First-principles data

compound & symmetry & system & functional & remark & mean electron mass [electron masses] \\
\hline
Ga2TeSe2 & P1 & -2.4% biaxial strain in the (001) plane & r2SCAN & - & 0.29 \\
GeBi₂Te₄ & R-3m & biaxial ε∥ = +2%, (10-10) plane & TASK & - & 0.18 \\
PbTiO3 & Amm2 & - & HSE06 & - & 0.81 \\
ordered In₀.₅Al₀.₅P₀.₅As₀.₅ & Pmm2 & - & AM05 & - & 0.11 \\
AgHf₂N₃ & P-3m1 & - & BEEF-vdW & - & 0.51 \\
Pb2STe & I-42d & - & r2SCAN & doubtful & 0.46 \\
C₄H₈N₃O₄P & P1 & - & r2SCAN+D3(BJ) & doubtful & 4.68 \\
C₆H₆BFO₂ & P2₁/c & +2% biaxial strain in (010), no Poisson relaxation & rVV10 & doubtful & 2.95 \\
CSe₂ & Pbcn & external pressure of 6 GPa & r2SCAN+D3(BJ) & doubtful & 0.58 \\
GeIBr₂ & C2/m & external pressure of 1 GPa & LDA & - & 0.93 \\
Ga₂B₂P₃Sb & R3m & - & LAK & - & 0.25 \\
TaO2 & I41/a & +3% shear strain between [110] and [001] & HSEsol & - & 1.10 \\